LDA predicts that CoPt2Pd2 in I4/mmm (at 5 GPa) has a calculated band gap Eg of 0.00 eV.
GGA-PBEsol gives KScRu2O6 in P4/mmm (at 12 GPa) a calculated band gap Eg of 0.00 eV.
HSE gives Ag2ZnGeSe3Te in Ama2 a calculated band gap Eg of 0.00 eV.
DD-r²SCANH predicts that MgTeMoO6 in P2_12_12 (+1% biaxial strain in the (001) plane) has a calculated band gap Eg of 4.90 eV.
M08-SO gives BaSrCa2Se8 in P422 a calculated band gap Eg of 3.69 eV.
HSEsol predicts that Sc4PtNi2Sn in R-3m has a calculated band gap Eg of 0.00 eV.
HSE gives Cs3LuF6 in Fm-3m a calculated band gap Eg of 7.57 eV.
HSE predicts that Mn6Ga2Al in C2/m has a calculated band gap Eg of 0.00 eV.
PBEsol+DMFT predicts that HfZr2VN4 in Cm (+1.5% uniaxial strain along [100], other dimensions held) has a calculated band gap Eg of 0.00 eV.
TASK predicts that GaSe2 in P1 has a calculated band gap Eg of 1.45 eV.
HSE06+D3(BJ) predicts that C12H12S4 in P2_1/c has a calculated band gap Eg of 2.37 eV.
r²SCAN gives CaFe2C2 in I4/mmm (at 6 GPa) a calculated band gap Eg of 0.00 eV.
TASK gives Ca4ZnO5 in I4 a calculated band gap Eg of 5.00 eV.
SCAN predicts that tantalum carbide (TaC) in P-62m has a calculated band gap Eg of 0.00 eV.
r²SCAN+SOC predicts that Na2Ag2GeSn in P-6m2 has a calculated band gap Eg of 0.00 eV.
HSE predicts that CuMnO2 in P-1 (+2% uniaxial strain along [100], other dimensions held) has a calculated band gap Eg of 1.99 eV.